First-principles data

PET-OMat-S (machine-learned potential) gives hexagonal ordered Hg2NI0.5Cl0.5 in P63/mmc a bulk elastic modulus of 46 GPa.

BLYP+D3(BJ) predicts that LaFI2 in P63/mmc has a bulk elastic modulus of 36 GPa.

r2SCAN+rVV10 predicts that triclinic ordered CoSeBr0.25Cl0.75 in P1 has a bulk elastic modulus of 39 GPa.

DFT (PBEsol) predicts that BaMg2S3 in Immm has a bulk elastic modulus of 58 GPa.

PET-OMat-S (machine-learned potential) gives Ca2Rh in I4/mcm a bulk elastic modulus of 43 GPa.

DFT (PBEsol) gives monoclinic ordered Ta0.25Nb0.75W2 in Cm a bulk elastic modulus of 276 GPa.

DFT (PBEsol) predicts that rhombohedral CdBiO3 in R3 has a bulk elastic modulus of 112 GPa.

DFT (PBEsol) predicts that rhombohedral LaBiPbSnO6 in R3 has a bulk elastic modulus of 81 GPa.

MACE-MPA-0 (machine-learned potential) predicts that monoclinic SrCa4Au2 in P21/m has a bulk elastic modulus of 25 GPa.

DFT (PBEsol) predicts that monoclinic Co3PdNi6 in P21/m has a bulk elastic modulus of 229 GPa.

MACE-MPA-0 (machine-learned potential) gives monoclinic CrFe3Co8 in Cm a bulk elastic modulus of 161 GPa.

SevenNet-0 (machine-learned potential) predicts that hexagonal Ti4SiC2Sb in P-6m2 has a bulk elastic modulus of 143 GPa.